triclinic Co2Ni5Pt3Cu6 [P1, #1] was studied in DFT-r2SCAN, where its magnetic moment equals 0.51 μB/atom.

Within r2SCAN+SOC, the (001) face of tetragonal SrIr4Ga2Ge4 [I-42m, #121] (t_film = 4.5 Å) is found to have a work function of 4.86 eV.

tetragonal TaWGe2Si2 [P4/mmm, #123] was studied in HSE12s+SOC, where its calculated band gap equals 0.00 eV.

Within DFT-HSE06, the (11-20) face of trigonal K3Cl2I [P-3m1, #164] (t_film = 4.6 Å) is found to have an ionization potential of 6.19 eV.

tetragonal NdBi2O4I [P4/mmm, #123] was studied in DFT-r2SCAN, where its largest spin moment on one atom equals 2.675 μB.

Within DFT-HSE06, the (10-10) face of hexagonal Sc3Ru3BP2 [P-62m, #189] (t_film = 11.3 Å) (remark: doubtful: it includes the strain energy of another functional's geometry) is found to have a surface energy of 2.30 J/m2.

Within PET-OMAD-S (machine-learned potential), a V(Cu)[0] center (site 2 of 5) in hexagonal NiCu15 [P-6m2, #187] (Cu-rich limit, 48-atom supercell) is found to have a formation energy of 1.20 eV.

The (0001) face of hexagonal Mo3InS3 [P6_3/m, #176] (t_film = 8.8 Å) was studied in SCAN+rVV10, where its calculated band gap equals 0.00 eV.

Within DFT-HSE06, the (110) face of tetragonal ordered InP0.5As0.5 [P4/mmm, #123] (t_film = 11.1 Å) (remark: doubtful: it includes the strain energy of another functional's geometry) is found to have a surface energy of 0.34 J/m2.

The (001) face of monoclinic La4Pd2Ag5 [P2/m, #10] (t_film = 8.9 Å) was studied in vdW-DF-cx (remark: doubtful: it includes the strain energy of another functional's geometry), where its surface energy equals 1.38 J/m2.

A Re(Ca) center in CaO (1 of 16 replaced) was studied in DFT-r2SCAN, where its net spin moment of the cell equals 1 μB.

The (010) face of orthorhombic YWN3 [Ama2, #40] (t_film = 21.7 Å) was studied in vdW-DF-C09, where its electron affinity equals 3.34 eV.

Within DFT-r2SCAN, a Mg(i)[0] center in orthorhombic MgNi2O5 [C222_1, #20] (periodic cell with 32 atoms) (remark: doubtful: the moment doesn't fit the electron count, so bands are partly filled on this k-mesh) is found to have a net spin moment of the cell of 0.667 μB and a largest spin moment on one atom of 1.103 μB.

A V(Hf)[0] center in trigonal Hf2Zr2NbS10 [P-3m1, #164] (periodic cell with 45 atoms) was studied in r2SCAN+D3(BJ) (remark: doubtful: the cells may differ in a second way, such as a distortion that only some of them made, so their differences needn't come from the stated change), where its density of states within about 0.4 eV of the Fermi level equals 0.120 states/eV per atom.

A (100) film of MgAg2Cu (about 10 Å thick ({110} on the underlying tetragonal axes), with Au for the outermost Ag) was studied in DFT (LDA), where its density of states within about 0.2 eV of the Fermi level equals 0.350 states/eV per atom.

Within v2-sregTM, the (100) face of monoclinic Nb2Te3 [C2/m, #12] (t_film = 12.4 Å) is found to have a density of states within about 0.2 eV of the Fermi level of 0.483 states/eV per atom.